When Ta3NbAs4Se4 (C2) is calculated with HSE06 (remark: doubtful: the cell and its end members may not have kept one structure), the ΔH_mix relative to TaAsSe (Immm) and NbAsSe (Immm) is -1.569 meV per atom.
When TaNbAs2Se2 (C2/c) is calculated with PBEsol (remark: doubtful: the cell and its end members may not have kept one structure), the ΔH_mix relative to TaAsSe (Immm) and NbAsSe (Immm) is -1.751 meV per atom.
We ran r2SCAN on TaNb3As4Se4 (C2) (remark: doubtful: the cell and its end members may not have kept one structure) and found that its ΔH_mix relative to TaAsSe (Immm) and NbAsSe (Immm) is -1.174 meV per atom.